Simulation summary

| Compound | Symmetry | Method | Remark | Result |
|---|---|---|---|---|
| Ga$_7$P$_2$AsSb$_4$ | R3m | PET-OMAD-S (machine-learned potential) | - | shear modulus (VRH average) 30.33 GPa; VRH-averaged elastic modulus E 77.20 GPa; elastic stiffness c11 101.2 GPa; elastic stiffness c12 35.67 GPa; elastic stiffness c13 30.60 GPa; elastic stiffness c33 113.3 GPa |
| HfAuAl | P-6m2 | PET-MAD-S 1.6 (machine-learned potential) | - | shear modulus (VRH average) 65.36 GPa; VRH-averaged elastic modulus E 170.3 GPa; structural energy difference relative to the F$\bar{4}$3m form -70.03 meV per atom; ν (Hill average) 0.302; longitudinal wave velocity of the polycrystalline aggregate 4.308 km s⁻¹; transverse wave speed c$_T$ in a polycrystalline solid 2.292 km s⁻¹ |
| Fr2KYBr6 | Fm-3m | PET-MAD-S 1.6 (machine-learned potential) | - | shear modulus (VRH average) 6.37 GPa; VRH-averaged elastic modulus E 16.58 GPa; elastic stiffness c11 33.81 GPa; elastic stiffness c12 3.91 GPa; elastic stiffness c44 3.30 GPa; ν (Hill average) 0.301 |
| AlB$_3$N$_4$ | P$\bar{4}$3m | PET-OMAD-S (machine-learned potential) | - | shear modulus (VRH average) 228.1 GPa; VRH-averaged elastic modulus E 547.3 GPa; elastic stiffness c11 535.1 GPa; elastic stiffness c12 187.8 GPa; elastic stiffness c44 273.8 GPa; ν (Hill average) 0.200 |
| Ga$_2$Al$_2$P$_3$Sb | R3m | GFN1-xTB (tight binding) | - | shear modulus (VRH average) 30.51 GPa; VRH-averaged elastic modulus E 79.71 GPa; elastic stiffness c11 113.4 GPa; elastic stiffness c12 51.20 GPa; elastic stiffness c13 39.03 GPa; elastic stiffness c33 132.3 GPa |
| GaAl$_2$BSb$_4$ | Pm | DFT-PBEsol | - | shear modulus (VRH average) 35.57 GPa; VRH-averaged elastic modulus E 89.27 GPa; highest zone-center phonon frequency of the computed cell 522.1 cm-1; ΔE$_{mix}$ vs. Pmm2 GaAl$_3$Sb$_4$ and Pmm2 GaB$_3$Sb$_4$ 56.35 meV per atom; ν (Hill average) 0.255; empirical Vickers hardness estimate 5.371 GPa |
| LaAu$_4$Sb | F$\bar{4}$3m | DFT-r2SCAN | - | shear modulus (VRH average) 7.86 GPa; VRH-averaged elastic modulus E 23.02 GPa; elastic stiffness c11 119.8 GPa; elastic stiffness c12 100.1 GPa; elastic stiffness c44 6.76 GPa; ν (Hill average) 0.464 |
| Li$_2$HgGeS$_2$Te$_2$ | C2 | DFT-r2SCAN | - | shear modulus (VRH average) 15.79 GPa; VRH-averaged elastic modulus E 41.22 GPa; ν (Hill average) 0.305; longitudinal wave velocity of the polycrystalline aggregate 3.393 km s⁻¹; transverse wave speed c$_T$ in a polycrystalline solid 1.795 km s⁻¹ |
| W$_2$Co$_6$Al$_3$Cu | I4mm | EAM (force field) | - | shear modulus (VRH average) 39.69 GPa; VRH-averaged elastic modulus E 106.1 GPa; highest zone-center phonon frequency of the computed cell 310.0 cm-1; ν (Hill average) 0.337; longitudinal wave velocity of the polycrystalline aggregate 4.256 km s⁻¹; transverse wave speed c$_T$ in a polycrystalline solid 2.111 km s⁻¹ |
| Rb$_2$CN$_2$ | C2/m | PET-OMat-S (machine-learned potential) | - | shear modulus (VRH average) 11.68 GPa; VRH-averaged elastic modulus E 30.19 GPa; ν (Hill average) 0.292; longitudinal wave velocity of the polycrystalline aggregate 3.499 km s⁻¹; transverse wave speed c$_T$ in a polycrystalline solid 1.897 km s⁻¹; Debye temperature (elastic) 226.4 K |
| ZrMoNi$_2$Ge$_4$ | P4mm | MACE-MPA-0 (machine-learned potential) | - | shear modulus (VRH average) 66.23 GPa; VRH-averaged elastic modulus E 170.0 GPa; elastic stiffness c11 212.3 GPa; elastic stiffness c12 123.3 GPa; elastic stiffness c13 103.8 GPa; elastic stiffness c33 137.9 GPa |
| Mo$_3$Al$_2$GaSb$_3$ | Fmm2 | MACE-MPA-0 (machine-learned potential) | - | shear modulus (VRH average) 90.64 GPa; VRH-averaged elastic modulus E 227.7 GPa; highest zone-center phonon frequency of the computed cell 287.1 cm-1; ΔE$_{mix}$ vs. I4mm MoAlSb and I4mm MoGaSb -1.793 meV per atom; ν (Hill average) 0.256; longitudinal wave velocity of the polycrystalline aggregate 5.771 km s⁻¹ |
| La2Ti4Pd3Rh | Amm2 | PET-MAD-S 1.6 (machine-learned potential) | doubtful: it relaxed to a cell whose proportions differ from the given one's by over 8% | shear modulus (VRH average) 18.21 GPa; VRH-averaged elastic modulus E 51.30 GPa; highest zone-center phonon frequency of the computed cell 285.7 cm-1; ν (Hill average) 0.408; longitudinal wave velocity of the polycrystalline aggregate 4.052 km s⁻¹; transverse wave speed c$_T$ in a polycrystalline solid 1.595 km s⁻¹ |
| In$_4$TeSe$_2$S | Cm | PET-MAD-S 1.6+D3(BJ) (machine-learned potential) | - | shear modulus (VRH average) 15.30 GPa; VRH-averaged elastic modulus E 38.91 GPa; ν (Hill average) 0.272 |
| Li$_2$SiSe$_3$ | Cc | SevenNet-l3i5 (machine-learned potential) | - | shear modulus (VRH average) 11.77 GPa; VRH-averaged elastic modulus E 30.84 GPa; ν (Hill average) 0.311; longitudinal wave velocity of the polycrystalline aggregate 3.624 km s⁻¹; transverse wave speed c$_T$ in a polycrystalline solid 1.900 km s⁻¹; Debye temperature (elastic) 220.3 K |
| LuBiO2I2 | P4mm | DFT (LDA) | - | shear modulus (VRH average) 24.57 GPa; VRH-averaged elastic modulus E 61.02 GPa; elastic stiffness c11 129.0 GPa; elastic stiffness c12 40.30 GPa; elastic stiffness c13 16.41 GPa |